Calculated properties

1. ordered NbW0.5Mo0.5S4 (space group Pmm2), uniaxially strained by +1% along [100]: PBE+D3(BJ) lattice parameter along the a axis 3.265 angstrom, lattice constant b 11.93 angstrom, c 5.599 angstrom, crystallographic density Dx 5.498 g/cc, mean distance to the closest neighbouring atom 2.419 angstrom, minimum first-shell distance around S 2.407 angstrom
2. MgSeO4 (space group Cmcm): DFT-LDA theoretical lowest direct bandgap 2.862 eV
3. alpha-beryllium dichloride, +2% biaxial strain parallel to (100), zero out-of-plane strain: GW (G0W0 from PBE) theoretical band gap 9.15 eV
4. Pt2In3Sn (space group R3m): DFT (PBE) formation enthalpy -0.48 eV per atom
5. calcium orthosilicate (space group P63mc): DFT (PBEsol) theoretical lowest direct bandgap 3.270 eV
6. YNbO4 (space group P-421m): DFT (PBEsol) CBM effective mass 1.34 m_0
7. VPtSi (space group F-43m): r2SCAN meta-GGA density of states N(E) averaged over approximately EF ± 0.2 eV 0.647 states/eV per atom, Fermi velocity averaged over the Fermi surface 1.889 10⁵ m/s, spin polarization near EF 100 %, largest atomic spin magnetic moment 1.084 μB
8. potassium metaniobate (space group P4mm), +2.4% axial strain along [100] at fixed cross-section: DFT (PBEsol) mean distance to the closest neighbouring atom 2.109 angstrom, minimum first-shell distance around K 2.789 angstrom, first-shell K bond distance (max.) 2.947 angstrom
9. MnFeNi4Pd2 (space group P-4m2): r2SCAN meta-GGA theoretical band gap 0.00 eV
10. ordered Cd0.5Zn0.5Te (space group P3m1): DFT (PBE) CBM effective mass 0.06 m_0
11. NaYAsBr (space group R3m), at 2 GPa: GW (G0W0 from PBE) theoretical band gap 2.74 eV
12. ordered SnS1.75Te0.25 (space group P3m1), biaxial ε∥ = +1.5%, (0001) plane: PBE+D3(BJ) volume 23.9 A^3/atom
13. TiMoS4 (space group P-6m2), biaxial ε∥ = -1.5%, (0001) plane: PBE+D3(BJ) volume 17.3 A^3/atom
14. tin antimonide (space group P6/mmm), under an applied pressure of 6 GPa: PBEsol+D3(BJ)+SOC density of states N(E) averaged over approximately EF ± 0.2 eV 0.487 states/eV per atom, Fermi velocity averaged over the Fermi surface 13.69 10⁵ m/s
15. TiMg (space group P-6m2): DFT (PBEsol) crystallographic density Dx 3.231 g/cc, mean distance to the closest neighbouring atom 2.873 angstrom, lattice parameter along the a axis 2.873 angstrom, c 5.189 angstrom, shortest interatomic distance involving Ti 2.873 angstrom
16. barium metastannate (space group I4/m): DFT (PBE) CBM effective mass 0.37 m_0; vs lab value: BaSnO3 (Pm-3m): electron mass = 0.35 m_e (film, 9e+19 carriers per cm³, La-doped, heteroepitaxial on SrTiO3, IR spectroscopy)